Pm-3m SmRh(100)/C2/m Y2Si2O7(110) stack by r2SCAN+rVV10 (remark: this method failed a lab check: work of separation) -> interface separation energy 1.43 J m-2
P-4m2 InGaAs2(100) [zincblende (110)]/R-3 BaSnF6(01-12) stack by r2SCAN+rVV10 -> interface separation energy 0.39 J m-2, minimum interfacial distance 2.32 Å, interface dipole Δ 0.02 eV